Calculated properties

crystal  case  theory  remark  result
Si dangling bond (backed by three O) with added O near the interface of SiO2 on the polar faces of 4H-SiC  4.6 Å from interface 1 on the amorphous SiO₂ side, Si-face (0001) 4H-SiC/SiO₂ interface  r2SCAN  one site in one model; the site was built around H, so may be tight; a lower structure may be missing; the passivant also bonds to other atoms; not checked against measurements  passivation reaction energy (negative if exothermic) exchanging atoms with O2 molecules (Fermi level at mid-gap of 4H-SiC) -3.38 eV; passivation reaction energy (negative if exothermic) from H2O, releasing H2 (Fermi level at mid-gap of 4H-SiC) -0.90 eV
Si₄O₅N₂ on a Si(001) substrate  Si dangling bond (backed by three Si, a model of the Pb1 centre) with added O near the interface, at a depth of 1.1 Å in the Si from interface 2  HSE06  one site in one model; the site was built around H, so may be tight; a lower structure may be missing; the passivant also bonds to other atoms; not checked against measurements  passivation reaction energy (negative if exothermic) exchanging atoms with O2 molecules (Fermi level at mid-gap of Si) -2.54 eV; passivation reaction energy (negative if exothermic) from H2O, releasing H2 (Fermi level at mid-gap of Si) 0.07 eV